Computed values

1. Ag2CuNbSe4 in I222: vdW-DF-cx mean atomic volume 22.6 A^3/atom
2. cubic TlYbF₃ in Pm3̄m: HSE06 mean atomic volume 19.2 A^3/atom